DFT results

a-InGaZnO4 at a low density of 4.75 g/cm³, In atom (bonded to 4 O; 3.31 Å from the defect) at interstitial H (charge -1; as H on metal; nearest metals In at 1.8 Å, Ga at 2.7 Å, Zn at 2.8 Å, Ga at 3.1 Å and In at 3.3 Å)
functional: r2SCAN meta-GGA
remark: not checked against measurements; a learned potential made the glass; usually not the lowest form at this charge; without the cell's charged background, about 0.2 eV higher per unit of positive charge; with the core hole its sign may differ
In 1s XPS binding energy shift (initial-state approximation) referenced to the mean of all In sites in the defect-free film: 0.25 eV
initial-state In 1s core-level binding energy shift relative to the same atom in the defect-free structure: 0.03 eV